1. Hf2Cu2GeSiBiSb (I212121, #24): MS-PBEl (remark: doubtful: it includes the strain energy of another functional's geometry) ΔE_mix vs. P-4m2 Hf2Cu2GeSiSb2 and P-4m2 Hf2Cu2GeSiBi2 4.149 meV per atom
2. VSnO4 (I41md, #109): LDA density of states N(E) averaged over approximately E_F ± 0.4 eV 0.362 states/eV per atom, spin polarisation in the vicinity of the Fermi level 94.98 %, largest atomic spin magnetic moment 0.968 μB